| crystal | case | method | remark | result |
|---|---|---|---|---|
| Ni(cyclo[CCHCHCHCH])Cp adsorbed on Al/Ni-terminated NiAl(110) | - | RPBE//rev-vdW-DF2 | the same calculation in rev-vdW-DF2 missed its lab check | formation energy (against Ni(s), CH4(g) and H2(g)) 14.01 eV |
| CH₂C(CH)N bound to the silicon-terminated (101̄1) face of hexagonal-phase MoSi₂ | - | rev-vdW-DF2 | this method missed its lab check | formation energy (against CH4(g), NH3(g) and H2(g)) 2.82 eV |
| substitutional fluorine impurity (F_O) in amorphous In-Ga-Zn-O of composition In:Ga:Zn = 1:3:6 | on the oxygen site formerly bound to gallium at 1.85 Å, zinc at 1.96 and 2.05 Å and indium at 2.63 Å, Fermi energy at the conduction band edge, with respect to ½F₂ and ½O₂ | DD-PBE0 | a learned potential made the glass; not checked against measurements; one site in one model | formation energy (charge +1) -0.03 eV; formation energy (charge -1) -0.04 eV |
| cyclo[CH2CH2CH2CH2CH2CH] adsorbed on Ir(111) | - | rev-vdW-DF2 | this method missed its lab check | formation energy (against CH4(g) and H2(g)) 3.49 eV |